Simulation summary

crystal  space group  system  functional  remark  electron effective mass m* [m_0]  expt.
SnSi₅C₆  No. 156  (101̄0) in-plane biaxial strain of -2.4%  GFN1-xTB (tight binding)  -  0.78  -
Ba₃Ti₂SnO₉  No. 65  shear strain of +2.25% between the [010] and [100] directions  r2SCAN  doubtful  1.53  -
α-lithium aluminate  -  (0001) in-plane biaxial strain of +0.75%  PBEsol+D3(BJ)  -  0.51  -
Mg₅ZnO₆  No. 65  at 12 GPa  PBEsol  -  0.35  -
w-boron nitride  -  +1.5% uniaxial strain parallel to [0001]  PBEsol  -  0.41  -
10H-SiC  P3m1  +2.4% uniaxial strain along [1-100]  r2SCAN  -  0.47  unstrained SiC (phase not stated): electron mass = 0.6 m_e
ZrSiO4  Imm2  +2.4% shear strain between [100] and [001]  PBE  -  0.68  -
WMoSSe₃  No. 8  (100) in-plane biaxial strain of -1.6%  PBE+D3(BJ)  doubtful  0.47  -
W₂S₃Se  No. 8  at 2 GPa  PBE+D3(BJ)  doubtful  0.48  -
BiSbSe₂Cl₂  No. 11  -  PBE+D3(BJ)  -  0.31  -
HfZr₂TiO₈  No. 21  -  mBJ  -  1.27  -
WSi₃O₈  No. 5  -  r2SCAN  doubtful: a missing or small moment may come from starting with too little spin, or none  3.44  -
double perovskite cesium sodium yttrium chloride  -  at 1 GPa  r2SCAN  -  1.32  -
BiAlSe₃  No. 161  -  PBE  -  0.96  -
Li₂HfWO₆  No. 83  -  WC  doubtful  0.66  -
Hf2ZrS6  P-3m1  -  optB88-vdW  -  0.64  -
α-alane (aluminum hydride)  -  (0001) in-plane biaxial strain of -2.4%  PW91  -  0.32  -
In₂GaAlP₄  No. 160  -  TPSS  -  0.11  -
InGaN₂  No. 156  (0001) in-plane biaxial strain of +1.2%  PBEsol  doubtful: the gap is so narrow that the bands may be inverted  0.04  -
Cd₃ZnBr₈  -  2D slab  LDA  -  0.32  -
Ba₂ScTaO₆  No. 25  (010) in-plane biaxial strain of -1%  LAK  -  0.48  -
SnHfS₄  No. 156  -  PBE+D3(BJ)  -  0.57  -
Cr₂AlGaO₆  No. 146  -  PW91  not the ground state; doubtful  1.29  -
Sn₄Se₃Te  No. 99  with the lattice vectors of Pb₄Se₃Te  r2SCAN  doubtful: the gap is so narrow that the bands may be inverted  0.16  -